Simulation summary

Formula	Space group	Theory	Bulk modulus [GPa]
RuAg3Cu4	P2/m	GGA-PBEsol	161